Computed values

formula & space group & functional & B/G & longitudinal elastic wave velocity (v$_l$) [km/s] & transverse elastic wave velocity v$_t$ [km/s] & mean sound speed [km/s] & Debye temperature [K] & theoretical minimum κ$_L$ [W m-1 K-1] \\
\hline
BaSn$_2$O$_3$ & C2, monoclinic & r²SCAN & 2.60 & 3.34 & 1.68 & 1.89 & 203 & 0.49 \\